Simulation summary

Calculations on the step along [001] on the (110) surface of Rh [Fm-3m] (unreconstructed, one layer high, from the vicinal (320) surface with terraces 6.7 Å wide) with PBEsol yield a lowering of the step energy by relaxation (per period) of 12 meV, a number of missing neighbours per period (within 3.20 Å, beyond the terraces') of 1, a step period of 3.77 Å and a step height of 1.33 Å.